Simulation summary

5-layer stack of MoS2 in AbA CaC BcB AbA BaB stacking, sites lettered from the bottom, anions in capitals; HSE06-D3(BJ) on r2SCAN+rVV10 geometries (remark: not checked against measurements); Δφ (electrostatic potential in vacuum, above minus below): 153.7 mV; out-of-plane 2D polarization (positive upward): 1.361 pC/m
an antiparallel bilayer of HfS2 on H-MoTe2 in AbA CbA stacking, sites lettered from the bottom, anions in capitals, strained to a common lattice; HSE06-D3(BJ) on r2SCAN+rVV10 geometries (remark: not checked against measurements); Δφ (electrostatic potential in vacuum, above minus below): -86.6 mV
0°-aligned PtS2-on-GaS heterobilayer with AbbA-BcA stacking order, sites lettered from the bottom, anions in capitals, strained to a common lattice; optB86b-vdW (remark: not checked against measurements); Δφ (electrostatic potential in vacuum, above minus below): -224.9 mV; rigid-layer shear mode frequency: 18.5 cm⁻¹; rigid-layer LBM frequency: 29.3 cm⁻¹
stack of MoSe2, MoSe2 and WSe2 (bottom to top) in AbA BcB CaC stacking, sites lettered from the bottom, anions in capitals, strained to a common lattice; HSE06-D3(BJ) on r2SCAN+rVV10 geometries (remark: not checked against measurements); Δφ (electrostatic potential in vacuum, above minus below): -65.5 mV; out-of-plane 2D polarization (positive upward): -0.580 pC/m
5-layer stack of BN in Ab Bc Cb Ba Ab stacking, sites lettered from the bottom, anions in capitals; HSE06-D3(BJ) on r2SCAN+rVV10 geometries (remark: not checked against measurements); Δφ (electrostatic potential in vacuum, above minus below): 232.5 mV; out-of-plane 2D polarization (positive upward): 2.059 pC/m
MoSe2 (bottom)/WSSe (top) bilayer with stacking sequence AbA CbC and Se-W-S planes in ascending order, sites lettered from the bottom, anions in capitals, strained to a common lattice; rev-vdW-DF2 (remark: not checked against measurements); Δφ (electrostatic potential in vacuum, above minus below): -670.9 mV; rigid-layer shear mode frequency: 10.7 cm⁻¹; rigid-layer LBM frequency: 25.8 cm⁻¹
AbA CbC-stacked heterobilayer of Janus H-MoSTe (Te-Mo-S from bottom to top) on WSe2, sites lettered from the bottom, anions in capitals, strained to a common lattice; optB86b-vdW (remark: not checked against measurements); Δφ (electrostatic potential in vacuum, above minus below): -1352.9 mV; rigid-layer shear mode frequency: 8.2 cm⁻¹; rigid-layer LBM frequency: 24.5 cm⁻¹
bilayer of WSSe (S-W-Se from the bottom) in AbA CbC stacking, sites lettered from the bottom, anions in capitals; HSE06-D3(BJ) on r2SCAN+rVV10 geometries (remark: not checked against measurements); Δφ (electrostatic potential in vacuum, above minus below): 1434.2 mV
a bilayer of α-In2Se3 (fourfold side up) on α-In2Se3 (fourfold side down) in AbBcA BaCcB stacking, at +2% biaxial strain, sites lettered from the bottom, anions in capitals; optB86b-vdW (remark: not checked against measurements); Δφ (electrostatic potential in vacuum, above minus below): 31.7 mV; rigid-layer shear mode frequency: 13.6 cm⁻¹; rigid-layer LBM frequency: 22.2 cm⁻¹; difference in mean electrostatic potential at the atomic sites (upper layer minus lower): 32.3 mV
two-layer InSe in parallel orientation (lower layer AbbA, upper layer BccB), under a vertical pressure of 1 GPa, sites lettered from the bottom, anions in capitals; rev-vdW-DF2 (remark: not checked against measurements); Δφ (electrostatic potential in vacuum, above minus below): -11.9 mV; rigid-layer shear mode frequency: 16.4 cm⁻¹; rigid-layer LBM frequency: 29.2 cm⁻¹; difference in mean electrostatic potential at the atomic sites (upper layer minus lower): -12.9 mV
antiparallel bilayer of CdI2-type PbCl2 on InSe in AbbA BaC stacking, sites lettered from the bottom, anions in capitals, strained to a common lattice; HSE06-D3(BJ) on r2SCAN+rVV10 geometries (remark: not checked against measurements); Δφ (electrostatic potential in vacuum, above minus below): 43.3 mV
bilayer of WSSe (Se-W-S from the bottom) on MoSSe (S-Mo-Se from the bottom) in AbA AbA stacking, sites lettered from the bottom, anions in capitals, strained to a common lattice; optB86b-vdW (remark: not checked against measurements); Δφ (electrostatic potential in vacuum, above minus below): 40.1 mV